DFT results

rhombohedral Al₂B₂CaO₇ in R32, rhombohedral, at 4 GPa by r2SCAN meta-GGA -> volume change -3.412 %
monoclinic Br₂O₂Pb₄S in C2/m, monoclinic by HISS -> computed smallest direct gap 2.764 eV
rhombohedral CrLa₂NiO₆ in R3̄, rhombohedral by GGA-PBEsol -> B_0 185 GPa
tetragonal FTl in P4/nmm, tetragonal, at 0.5 GPa by DD-PBE0+SOC -> computed energy gap 3.86 eV
trigonal As₂CrHf in P3̄m1, trigonal, -2% biaxial strain in the (0001) plane by r2SCAN meta-GGA -> atomic volume 18.0 Å3/atom
rhombohedral AlS₆ScY₂ in R3, rhombohedral by GGA-PBEsol -> electron effective mass 1.25 m₀
cubic AsRhS in P2₁3, cubic by PET-OMAD-S (machine-learned potential) -> aggregate compressional wave velocity V_P 5.998 km s⁻¹, v_t (polycrystal) 3.398 km s⁻¹, Debye temperature from elastic wave velocities 447.0 K
Mg2Zn2HfSnO8 in C2/m by r2SCAN meta-GGA -> computed smallest direct gap 3.226 eV
tetragonal Al₂FeIr₂PdTi₂ in P4̄m2, tetragonal, -1% biaxial strain in the (001) plane by r2SCAN meta-GGA -> atomic volume 13.9 Å3/atom
cubic MnSTe in F4̄3m, cubic, on the lattice of ReSTe by HSE06 hybrid DFT -> computed smallest direct gap 0.391 eV
hexagonal B₆YZr₂ in P6/mmm, hexagonal by r2SCAN+rVV10 -> atomic volume 10.8 Å3/atom
tetragonal Rh₆VW in P4/mmm, tetragonal by HSE06 hybrid DFT -> density of states within about 0.2 eV of the Fermi energy 0.468 states/eV per atom